DFT results

* Sc2TiNbGe2 (P-4m2): PET-OMAD-S (machine-learned potential) energy of formation -0.75 eV per atom